Calculated properties

crystal; space group; system; functional; remark; result
Na₂AgCl₃; Immm; -; PET-MAD-S 1.6 (machine-learned potential); without LO-TO splitting; highest phonon wavenumber at q = 0 (without LO–TO splitting) 192 cm^-1
SrHgO2; R-3m; neutral Sr vacancy, 28-atom cell, from the pure elements; MACE-MPA-0+D3(BJ) (machine-learned potential); -; energy of formation 8.1 eV
Ba₃OS₂; P-3m1; V_O× defect, 24-site supercell; r2SCAN; doubtful: the moment doesn't fit the electron count, so bands are partly filled on this k-mesh; "net spin magnetisation per cell 1.012 μB; highest spin moment of any atom 0.019 μB"
Hg₂InSe(010) surface; C2/m; 10.2 Å thick film; r2SCAN; -; ionization potential (IP) 4.6 eV
ScOF (scandium oxyfluoride); Fddd; Mg_Sc defect, 1 out of 8; PBEsol; -; "net spin magnetisation per cell 1 μB; highest spin moment of any atom 0.182 μB"
Y₄InSeS₂; I-4m2; -; PBEsol; -; bulk modulus B 80 GPa
TaNi₃; P6₃/mmc; Ta_Ni× defect, 24-atom simulation cell, Ni-rich chemical potentials; r2SCAN; -; energy of formation 3.2 eV
zinc-blende indium(III) phosphide(110) surface; F-43m; 6.2 Å thick film; HSE06; -; "average nearest-neighbor distance 2.530 angstrom; slab thickness d between the centres of the outermost atoms 4.593 angstrom; shortest interatomic contact 2.511 angstrom"
PbTe2; Pnnm; (001) surface, 7.1 Å film; HSE06; doubtful: it includes the strain energy of another functional's geometry; surface energy σ 0.3 J/m^2
SrAg₂Te₂(10-11) surface; P-3m1; 10.6 Å thick film; HISS; -; CBM depth below vacuum 2.7 eV
RuIn₃; -; film with its surfaces parallel to the (100) planes, slab thickness of about 7 Å; HSEsol+SOC; -; theoretical E_gap 0.0 eV
CsRbH₂Br₃Cl; C2; -; r2SCAN50; -; mean atomic volume 32 Å³/atom
Heusler Co₂MnGa; -; Mg_Mn defect, 1 out of 8; PBEsol; -; "mean density of states in a window of roughly ±0.4 eV centred on E_F 0.741 states/eV per atom; spin polarization near E_F 54.03 %; net spin magnetisation per cell 27.68 μB; highest spin moment of any atom 2.695 μB"
Fe2Al; I4/mmm; (101) surface, 13.6 Å film; HSE06; -; magnetic moment 1.8 μ_B/atom
MgCd₂Hg₂S₅(100) surface; I-4m2; 6.2 Å thick film; PBEsol; -; CBM depth below vacuum 4.4 eV
BaCa(100) surface; P4/nmm; 9.3 Å thick film; LDA; doubtful: it includes the strain energy of another functional's geometry; surface energy σ 0.7 J/m^2